Calculated properties

r2SCAN gives LaPdAg2In4 (space group R-3m) a hyperbolic bandwidth of 0.00 eV and a mean imaginary part of the interband dielectric function from 800 to 2500 nm of 31. r2SCAN shifted to the HSE06 gap predicts that Sr2NdTaO6 (space group P21/c) has a refractive index along c* at a wavelength of 589 nm of 2.00, a refractive index nb at 589 nm of 2.01 and a refractive index at 589 nm for light polarized along a of 2.01. r2SCAN predicts that CaAgAuSi2 (space group I-4m2) has a reflectance at a wavelength of 450 nm of 43 %, a reflectance at a wavelength of 550 nm of 38 %, a reflectance at a wavelength of 633 nm of 39 % and a reflectance at a wavelength of 650 nm of 42 %. r2SCAN predicts that Fe2Al (space group C2/m) has an interband part of Im ε(ω) at a photon energy of 3 eV of 13 and an interband part of Im ε(ω) at a photon energy of 5 eV of 6.8. r2SCAN+rVV10 predicts that La8Bi3Sb3 (space group C2) has a La–Sb nearest-neighbor distance of 3.21 Å and a La–Bi nearest-neighbor distance of 3.27 Å. r2SCAN gives La2RuPt3Al4 (space group P-4m2) a perceptual lightness L* of 79, an a* of -2, a CIE b* of 3 and a chroma C* of 3. r2SCAN gives Rb4PuF10 (space group P4/m) a splitting between the top valence band and the next same-spin band of 0.00 eV and an E_VBM − E_VBM(opposite spin) of 0.73 eV. r2SCAN gives Ca2MnIr4Ge3 (space group P-4m2) a calcium electric field gradient (Vzz) of 0.66 ×10²¹ V/m², an asymmetry parameter of the electric field gradient at Ca of 0.20, a size of the Ca NMR quadrupolar coupling CQ of 0.647 MHz, a highest Ca NQR frequency of 0.138 MHz, a manganese electric field gradient (Vzz) of 0.83 ×10²¹ V/m² and an asymmetry parameter of the electric field gradient at Mn of 0.00.